Calculated properties

Formula & Case & Method & Remark & Total electron-impact ionization cross section at 50 eV [Å²] & Total electron-impact ionization cross section at 70 eV [Å²] & Total electron-impact ionization cross section at 100 eV [Å²] & Total electron-impact ionization cross section at 200 eV [Å²] & Total electron-impact ionization cross section at 500 eV [Å²] & Total electron-impact ionization cross section at 1000 eV [Å²] \\
\hline
gaseous TiBr & name: titanium monobromide & binary-encounter-Bethe (BEB) theory on Hartree-Fock orbitals with an ωB97M-V threshold & not checked against measurements; Hartree-Fock's electronic state may differ from DFT's & 8.64 & 8.55 & 7.94 & 6.00 & 3.43 & 2.06 \\
gaseous ZrCpMe2 & name: (cyclopentadienyl)dimethylzirconium & binary-encounter-Bethe (BEB) theory on Hartree-Fock orbitals with an ωB97M-V threshold & not checked against measurements; Hartree-Fock's electronic state may differ from DFT's & 21.2 & 22.1 & 21.3 & 16.6 & 9.65 & 5.82 \\